Task: estimate the r2SCAN+rVV10 result for an Al atom (bonded to 2 C and Cl, and to O of the surface) of intact adsorbed AlMe2Cl on hydroxylated anatase TiO2(001), with 4.7 terminal OH per nm² (coverage 0.78 per nm²) (remark: the real surface's full reconstruction is left out; at best metastable, as a reacted form is lower).
Answer: bond distance R(Al–C) 1.96 angstrom, bond distance R(Al–Cl) 2.20 angstrom, Al(adsorbate)-O(surface) bond distance 1.88 angstrom and Δz above the uppermost heavy atom of the adsorbate-free surface 1.8 angstrom

Task: estimate the binary-encounter-Bethe (BEB) theory on G0W0 levels//ωB97X-D3(BJ) result for gaseous MoH(CO)2 (name: dicarbonylhydridomolybdenum) (remark: not checked against measurements).
Answer: total electron-impact ionization cross section Q$_{ion}$(50 eV) 12.9 Å², total electron-impact ionization cross section Q$_{ion}$(70 eV) 13.6 Å², total electron-impact ionization cross section Q$_{ion}$(100 eV) 13.3 Å², total electron-impact ionization cross section Q$_{ion}$(200 eV) 10.8 Å², total electron-impact ionization cross section Q$_{ion}$(500 eV) 6.49 Å² and total electron-impact ionization cross section Q$_{ion}$(1000 eV) 3.97 Å²

Task: estimate the DD-r2SCAN result for the B$_\text{Si}$–C$_\text{Si}$ pair in 3C-SiC (F$\bar{4}$3m, #216) (most stable configuration of each charge state) (remark: not checked against measurements).
Answer: P$_{min}$ (q = +1, E$_{F}$ at VBM), lowest principal value of the elastic dipole tensor P$_{ij}$ (P > 0 for expansion) -24.7 eV, middle eigenvalue of the elastic dipole tensor, charge state +1, E$_{F}$ at the valence band maximum (positive for lattice expansion) -21.9 eV and P$_{max}$(q = +1, E$_{F}$ = E$_{VBM}$), largest eigenvalue of the elastic dipole tensor (positive = expansion) -8.0 eV

Q: What does HSE06 ΔSCF on r2SCAN+rVV10 geometries give for a Si atom (bonded to 3 C and Cl) of intact adsorbed SiMe3Cl on beta-Si$_{3}$N$_{4}$ (10$\bar{1}$0) (clean surface) (surface coverage 0.76 nm⁻²) (remark: not checked against measurements; at best metastable, as a reacted form is lower)?
A: The Si 2p3/2 binding energy shift relative to Si bonded to 3 C and one Cl in gas-phase SiMe3Cl is 0.90 eV.

Q: What does rev-vdW-DF2 give for Zr substituting for one Al atom in the top layer of Al/Ni-terminated NiAl(110) (remark: this method missed its lab check on pure metals)?
A: The E$_{f}$(Zr_Al) with respect to solid Zr and Al is 0.25 eV and the E$_{seg}$ (vs. equivalent site 4.2 Å deep, negative when this site is preferred) is -0.75 eV.

Task: estimate the DFT (r2SCAN) result for the arsenic–oxygen pair, where arsenic replaces silicon and oxygen is displaced from the center of a vacant nickel site, in orthorhombic NiSi (Pnma, #62) (MnP-type, 96-site supercell, pair separation 2.89 Å, lattice-site separation 2.39 Å, no common host neighbors, O coordinated by 3 Si).
Answer: shortest oxygen-silicon distance 1.74 angstrom and off-centre shift of oxygen relative to its lattice site 1.14 angstrom

Task: estimate the r2SCAN+rVV10 on rev-vdW-DF2 geometries result for an ordered monolayer of the carboxylic acid C19H38O2 (R-COOH → RCOO* + ½ H2, R = octadecyl) on bare Ru(0001) (remark: not checked against measurements; a small difference, which magnifies errors).
Answer: ΔE per added molecule (3.97 → 4.54 molecules/nm², ΔE < 0 favorable) -3.0 eV and ΔE per added molecule (4.54 → 5.29 molecules/nm², ΔE < 0 favorable) -1.9 eV

Q: What does HISS give for C$_\text{O}$ in zincite (ZnO) (total spin moment of 0 μB in the +6 charge state and 1 μB in the +5 charge state, with a metastable structure in the +6 charge state) (remark: one charge is never the lowest (negative U); an unsure charge correction; one vibration describes it poorly; such barriers missed their lab check, and real ones can be far lower)?
A: The height of the crossing point above the initial-state minimum in the configuration coordinate diagram, hole capture at q = +5 is 0.03 eV.